Calculated properties

Formula  Case  Functional  Remark  E_kin of the projectile at 26.2 fs [eV]  E_kin of the projectile at 31.1 fs [eV]  E_kin of the projectile at 32.3 fs [eV]  E_kin of the projectile at 84.7 fs [eV]  E_kin of the projectile at 209.9 fs [eV]  E_kin of the projectile at 377.9 fs [eV]
Si(100)-(2×1), with one F on each dimer atom  one impact of a neutral 50 eV Ar atom, incident along the normal, aimed at a point 0.1 Å from the middle of the widest gap between the top atoms, on a line that passes 1.89 Å from Si 1.2 Å below the top and 0.15 Å from Si 2.5 Å below the top, slab at 0 K, depths below the host's highest atom, negative above it  r²SCAN molecular dynamics  one trajectory, not a mean  41.05  24.95  17.65  0.35  0.07  0.03